* Ge1 S1 Se1 (Pmn2₁, No. 31): r2SCAN+D3(BJ) (remark: without LO-TO splitting) maximum zone-center phonon frequency (no LO-TO splitting) 369 1/cm
* Ba3 La1 O4 (I4/mmm, No. 139): MACE-MPA-0 (machine-learned potential) (remark: without LO-TO splitting) maximum zone-center phonon frequency (no LO-TO splitting) 288 1/cm
* Co1 Cu1 Mg2 Zn2 (C2/m, No. 12): HSE06 (remark: without LO-TO splitting) maximum zone-center phonon frequency (no LO-TO splitting) 304 1/cm
* Pt4S7Te (R3m): PBEsol (remark: without LO-TO splitting) maximum zone-center phonon frequency (no LO-TO splitting) 345 1/cm
* N4 W1 Y2 (Fddd, No. 70): r2SCAN+D3(BJ) (remark: without LO-TO splitting) maximum zone-center phonon frequency (no LO-TO splitting) 944 1/cm
* Cd2HgMgSe4 (Pmm2): r2SCAN (remark: without LO-TO splitting) maximum zone-center phonon frequency (no LO-TO splitting) 283 1/cm
* B2 N1 P1 (I4̄2d, No. 122): PET-OMAD-S (machine-learned potential) (remark: without LO-TO splitting) maximum zone-center phonon frequency (no LO-TO splitting) 925 1/cm
* monoclinic Cu2GeS3 (Cc), +1.5% biaxial strain in the (001) plane: PET-OMat-S (machine-learned potential) (remark: without LO-TO splitting) maximum zone-center phonon frequency (no LO-TO splitting) 360 1/cm
* Sr3Ga3Ge2SbO14 (P321), -1.5% biaxial strain in the (0001) plane: r2SCAN+D3(BJ) (remark: without LO-TO splitting) maximum zone-center phonon frequency (no LO-TO splitting) 852 1/cm
* La1 Mg3 (Pm3̄m, No. 221): PET-OMat-S (machine-learned potential) (remark: without LO-TO splitting) maximum zone-center phonon frequency (no LO-TO splitting) 190 1/cm
* CaPtPb2O6 (Cmmm): PET-OMat-S (machine-learned potential) (remark: without LO-TO splitting) maximum zone-center phonon frequency (no LO-TO splitting) 576 1/cm
* As4 Ge1 Mg2 Pb1 (I4̄, No. 82): PBEsol (remark: without LO-TO splitting) maximum zone-center phonon frequency (no LO-TO splitting) 297 1/cm